Calculated properties

## reaction Rh(Me-amd)* + H* → Rh* + HMe-amd* on Rh(111), HMe-amd: N,N'-dimethylacetamidine, Me-amd: N,N'-dimethylacetamidinate
rev-vdW-DF2 results
remark: the saddle is only one stage's, and another may be higher; DFT didn't follow the whole path
length of the breaking Rh-N bond in the transition state: 2.03 Å
transition-state N–H distance for the bond being formed: 1.65 Å
magnitude of the TS imaginary frequency with the slab atoms held fixed: 604 1/cm
q_ads(TS), net Bader charge: 0.04 e
ZPE correction to the forward barrier: -0.06 eV